Simulation summary

AsP [P-3m1], at p = 6 GPa by vdW-DF-C09 => electronic density of states near the Fermi level (within about 0.2 eV) 0.187 states/eV per atom, Fermi velocity averaged over the Fermi surface 8.218 10⁵ m/s
TiV2Ru [F-43m], at p = 9 GPa by mBEEF => electronic density of states near the Fermi level (within about 0.2 eV) 1.080 states/eV per atom, Fermi velocity averaged over the Fermi surface 4.024 10⁵ m/s
Ni3Sb [Pm-3m] by rVV10 => electronic density of states near the Fermi level (within about 0.2 eV) 0.965 states/eV per atom, Fermi velocity averaged over the Fermi surface 2.585 10⁵ m/s
MoP2 [C2/m], at 6 GPa by GGA-PBEsol => electronic density of states near the Fermi level (within about 0.2 eV) 0.202 states/eV per atom
Sr2PtPd3 [R-3m] by r²SCAN => electronic density of states near the Fermi level (within about 0.2 eV) 0.451 states/eV per atom, Drude plasma energy ħω_p averaged over directions 3.238 eV, ab-plane unscreened plasma frequency 2.969 eV, ħω_p,c 3.717 eV, mean ρ_0 × λ over crystal directions 21.15 10⁻¹⁶ Ω m², ρλ figure of merit for basal-plane transport 24.58 10⁻¹⁶ Ω m²
PdPtBr6 [R-3] by vdW-DF-cx (remark: doubtful: a missing or small moment may come from starting with too little spin, or none) => electronic density of states near the Fermi level (within about 0.2 eV) 0.809 states/eV per atom
Na5Ga2 [R-3m], lattice parameters set to Na5Sn2 values by DFT-LDA => electronic density of states near the Fermi level (within about 0.2 eV) 0.486 states/eV per atom
YTi2Mn3 [P4/mmm], lattice parameters set to YTi2Ru3 values by r²SCAN (remark: doubtful) => electronic density of states near the Fermi level (within about 0.2 eV) 1.058 states/eV per atom, electron spin polarization in an energy window around E_F -38.74 %, maximum site-projected spin moment 3.361 Bohr magnetons